Calculated properties

reaction cyclo[C(CHC)CHCHCHCH]* → cyclo[C(CHC)CCHCHCH]* + H* on Al-terminated RuAl(100)
functional: harmonic transition-state theory on rev-vdW-DF2
remark: this method missed its lab check on barriers; the program warned about an electronic state
200 °C forward rate constant, log10(k/s⁻¹): -2.3
300 °C forward rate constant, log10(k/s⁻¹): 0.2
400 °C forward rate constant, log10(k/s⁻¹): 2.0
300 °C reverse rate constant per site at unit coverages, log10(k/s⁻¹): 3.2

one K atom on substrate-free monolayer 1H-WSe2 with a W-centred vacancy complex that includes all six Se neighbours, three from each face, transition state for permeation through the layer
functional: r2SCAN+rVV10
normal distance to the central plane of the 2D layer: 0.00 Å
Bader charge on the K atom: 0.71 e
atomic moment of potassium by Hirshfeld analysis: 0.01 Bohr magnetons
total spin moment M_tot: 1 Bohr magnetons
nearest-neighbor K–W distance: 3.28 Å
energy required to deform the sheet: 0.11 eV

reaction Co(EtCp)2(g) + 2 SiH2I2(g) → CoSi2(s) + 2 cyclo[C(CHCH3)CHCHCHCH](g) + H2(g) + 4 HI(g)
functional: rev-vdW-DF2
remark: this method missed its lab check, putting depositions too far uphill
electronic reaction energy ΔE_r: 2.90 eV
free energy of reaction, ΔG_r, at 200 °C and a partial pressure of 1 bar for each gas: -0.09 eV
free energy of reaction, ΔG_r, at 300 °C and a partial pressure of 1 bar for each gas: -0.61 eV
free energy of reaction, ΔG_r, at 400 °C and a partial pressure of 1 bar for each gas: -1.14 eV

β-Si3N4(0001) with 6.0 NH2 and 6.0 NH per nm², band of the scissor of NH2 bonded to Si (6 modes per cell) at the reacting site after the step N-H* + MoF6 → N-MoF5* + HF, 1.5 nm² cell
functional: rev-vdW-DF2
remark: such values missed their lab check in r2SCAN+rVV10; the product may have lower forms
intensity-weighted band center in the harmonic approximation: 1502 cm^-1

the gas-phase dissociative ionization e⁻ + AlOBr → AlBr + O⁺ + 2 e⁻
functional: PBE0-D3(BJ)//ωB97X-D3(BJ)
remark: not checked against measurements
thermodynamic threshold energy at 0 K: 18.01 eV

bare Ru(0001) surface, reaction Ru(tmm)(CO)3 → C7H5O3Ru* + H* (by C-H scission; Ru(tmm)(CO)3 = tricarbonyl(trimethylenemethane)ruthenium) at a full inhibitor layer of 1-hexyne (bound by BuCCH → C6H9* + ½ H2; 6.3 per nm²), 1.57 nm² supercell, gas pressure 10 Pa
functional: transition-state theory on r2SCAN+rVV10
remark: not checked against measurements; a structure isn't fully relaxed; from a constrained structure, not a true saddle; with estimated vibrations
log10 of the forward prefactor in s⁻¹ at 250 °C, with the adsorbed state as the initial state: 12.5
common logarithm of the forward reaction rate coefficient (per second, from the adsorbed state) at 250 °C: -65.7

gaseous CF3OCF3, name: bis(trifluoromethyl) ether
functional: ωB97M-V//ωB97X-D3(BJ)
remark: not checked against measurements
AEA (anion consists of loosely bound fragments): 0.17 eV

In-P cleavage by aqueous acetic acid in an In(OH)2(H2O)-PH2 cluster representing InP, 3 additional explicit waters, etchant concentration 1 mol/L, via initial coordination of the entering group to the metal
functional: PBE0-D3(BJ)/SMD//B3LYP-D4
remark: this method missed its lab check; the metal has fewer neighbors than in many solids, so may react far more easily than its film; the metal may hold too few waters; ωB97M-V's barriers on metals are below measured ones
ΔG‡ at 25 °C (maximum rise in G from the reactants or any prior minimum): 89.8 kJ/mol
base-10 logarithm of the per-bond Eyring rate in s⁻¹ at 25 °C and an etchant concentration of 1 mol L⁻¹: -2.9